Computed values

When an In atom (neighbours O at 2.07, 2.15, 2.15, 2.20, 2.23 and 2.31 Å; nearest metal Ga at 2.99 Å; 4.33 Å from the defect) at interstitial H (charge 0; as H on metal; nearest metals Zn at 1.7 Å, Zn at 1.9 Å, In at 2.7 Å, Ga at 2.9 Å and Ga at 3.1 Å) in a-InGaZnO₄ obtained at a quenching rate of 270 K ps⁻¹ is calculated with LAK on r²SCAN geometries (remark: a learned potential made the glass; the structure isn't a minimum in HSE06; this form is never the stable one in HSE06), the net s spin on the atom (in its PAW sphere) is -0.001 electrons, the net p spin on the atom (in its PAW sphere) is 0.000 electrons and the net d spin on the atom (in its PAW sphere) is 0.001 electrons.